| Crystal | Space group | Case | Theory | Remark | Result |
|---|---|---|---|---|---|
| LiAgPb₂Cl₆ | R3, No. 146 | Ag_{Pb}⁰ (site 1 of 2), 40-atom supercell | r2SCAN meta-GGA | - | net spin magnetic moment per cell 1 μB; maximum atom-resolved spin moment 0.136 μB |
| HfVGa | P4/nmm | (100) surface, 5.5 Å film | HSE06 hybrid DFT | - | calculated VBM–CBM gap 0.0 eV |
| CsMgAgS2 | Cmme | neutral Mg vacancy, 30-atom cell | HISS | - | calculated maximum gap around the Fermi energy 2.942 eV; calculated energy of the lowest unoccupied state relative to the highest occupied state 0.000 eV; maximum atom-resolved spin moment 0.432 μB |
| HgSn3SbAs | P21/m | (001) surface, 8.9 Å film | r2SCAN+SOC | - | calculated VBM–CBM gap 0.0 eV |
| WRh5 | P-62m | - | r2SCAN meta-GGA | - | cell volume per atom 14 Å³/atom |
| Mg₂Cd₂Se₃Te | C2, No. 5 | Cu_{Cd}, 8.33% Cu-doped | r2SCAN+rVV10 | - | net spin magnetic moment per cell 1 μB; maximum atom-resolved spin moment 0.346 μB |
| MoCu₃Se₄ | P4̄3m, No. 215 | - | r2SCAN+D3(BJ) | - | electronic density of states near the Fermi level (within about 0.4 eV) 0.743 states/eV per atom |
| Ti₃TaIn₂C₂(112̄0) slab | P3m1, No. 156 | t_film = 6.2 Å | DFT (PBEsol) | - | work function 3.7 eV |
| CsAuS | Cmcm, No. 63 | As_{S}, sublattice concentration 1/8 | r2SCAN+D3(BJ)-ATM | - | net spin magnetic moment per cell 1 μB; maximum atom-resolved spin moment 0.349 μB |
| NaLiMnBr₂Cl₂ | Pm, No. 6 | - | HSE06 hybrid DFT | - | arithmetic mean of the Voigt and Reuss shear moduli 10.94 GPa; Hill Young's modulus EH 27.58 GPa; maximum atom-resolved spin moment 4.631 μB; ΔE_mix vs. Pmm2 Li₂MnBr₂Cl₂ and Pmm2 Na₂MnBr₂Cl₂ -1.370 meV/atom; ν (Hill average) 0.261; speed of sound (longitudinal, polycrystalline) 3.328 km/s |
| GdRuO₄(001) slab | P2₁/c, No. 14 | t_film = 7.2 Å | r2SCAN meta-GGA | not the ground state; doubtful: it includes the strain energy of another functional's geometry | surface energy σ 1.2 J/m^2 |
| InGaTe₂ | P3̄m1, No. 164 | - | PET-OMAD-S (machine-learned potential) | doubtful: it includes the strain energy of another functional's geometry | formation energy -0.3 eV/atom |
| Ge4SSe3 | P21 | Cl substituting for S, 1 in 4 | r2SCAN meta-GGA | doubtful: it includes the strain energy of another functional's geometry | substitution energy E_sub 0.6 eV |
| BaMg₂Sb₂ | C2/c, No. 15 | Te_{Sb}, sublattice concentration 1/16 | DFT (PBEsol) | - | maximum atom-resolved spin moment 0.063 μB |
| KHBr₂ | P6₃/mmc, No. 194 | - | r2SCAN+rVV10 | - | formation energy -1.2 eV/atom |
| Zr₂NbSe₆ | - | atomically thin sheet | HSE06 hybrid DFT | - | work function 5.1 eV |
| KB₃H₈ | Cmcm, No. 63 | Ga_{B} (4-fold site), sublattice concentration 1/12 | HSE06 hybrid DFT | - | calculated maximum gap around the Fermi energy 6.866 eV; calculated energy of the lowest unoccupied state relative to the highest occupied state 6.866 eV |
| RuSnSe | - | (010)-cut slab, ~9 Å thick, indexed on the ordered crystal's axes, outermost Se replaced by Te | DFT (PBEsol) | - | work function 4.4 eV |
| Zr₅Ti₂N₇ | I4/mmm, No. 139 | - | DFT-LDA | - | electronic density of states near the Fermi level (within about 0.4 eV) 0.374 states/eV per atom |
| MgHg2SSe2 | Cmc21 | (010) surface, 10.9 Å film | HSE12 | - | ionization energy 6.4 eV |
| CaPdNiP₂ | - | (100)-cut slab, thickness ≈ 8 Å, La substituted for the outermost Ca | r2SCAN meta-GGA | - | work function 3.5 eV |
| W₂SeTe₃ | P6̄m2, No. 187 | Se_{Te}⁰ (site 2 of 3), pure-element reservoirs, 48-atom supercell | HSE06 hybrid DFT | doubtful: it includes the strain energy of another functional's geometry | formation energy E_f -0.7 eV |
| HfZr4N | P-1 | (110) surface, 3.7 Å film | HSE03 | - | electronic density of states near the Fermi level (within about 0.2 eV) 1.017 states/eV per atom |
| YScTe₃(010) slab | P2₁/m, No. 11 | t_film = 6.3 Å | HSE06 hybrid DFT | - | average nearest-neighbour interatomic distance 2.818 angstrom; height difference between the highest and lowest nuclei in the film 5.103 angstrom; shortest interatomic distance d_min 2.744 angstrom |
| Si4CSn2Ge | Cm | - | DFT-LDA | - | formation energy 0.4 eV/atom |
| Cu3AsSe4 | P-43m | - | r2SCAN meta-GGA | - | electronic density of states near the Fermi level (within about 0.4 eV) 0.439 states/eV per atom |
| SrCuSn2 | - | (001) film, about 9 Å thick | optPBE-vdW | - | work function 4.1 eV |
| Ga₂AsSb | I4̄2d, No. 122 | Se_{As}, sublattice concentration 1/8 | AM05 | doubtful: it includes the strain energy of another functional's geometry | substitution energy E_sub 0.2 eV |
| HfTiN2 | R-3m | neutral Ti-on-Hf antisite, 28-atom cell | rev-vdW-DF2 | - | electronic density of states near the Fermi level (within about 0.4 eV) 0.414 states/eV per atom |
| V2FeGa | Ama2 | (110) surface, 7.5 Å film | r2SCAN meta-GGA | - | surface energy σ 2.5 J/m^2 |
| HfWTi2O8 | - | (100) film, about 10 Å thick ({100} on the underlying tetragonal axes) | DFT (PBEsol) | - | electronic density of states near the Fermi level (within about 0.2 eV) 0.343 states/eV per atom; spin polarisation of the electronic states near the Fermi level 21.50 %; maximum atom-resolved spin moment 0.654 μB |
| Zn₃SSe₂ | P3m1, No. 156 | V_{Zn}⁰ (site 4 of 6), pure-element reservoirs, 36-atom supercell | BLYP | doubtful: it includes the strain energy of another functional's geometry | formation energy E_f 3.8 eV |